[one-shot HSE06 on r2SCAN+rVV10 orbitals and geometries] M-phase (P21/c) ZrO2 (-111) film with 6 layers of metal ions and vacuum on both sides, bare, doped with 1 Mg for Zr and 1 O vacancy per 44 Å² cell, dopants in the outermost cation layer (remark: not checked against measurements): energy of solution of Mg from B1 MgO, releasing monoclinic ZrO2 = 0.286 eV per Mg
[r2SCAN on r2SCAN+rVV10 geometries] free-standing β-Ga2O3 (100) slab (C2/m phase) with 6 cation layers, indexed on a 12.2 × 3.0 × 5.8 Å cell, 2×1 cell, bare, doped with 1 Mg for Ga and 1 interstitial H per 35 Å² cell, dopants in the second cation layer (remark: not checked against measurements): solution energy (taking up rock-salt MgO and H2O and giving off β-Ga2O3) = -0.117 eV per Mg, doping-induced change in the vacuum level difference (dopant-side surface minus opposite surface) = 0.10 eV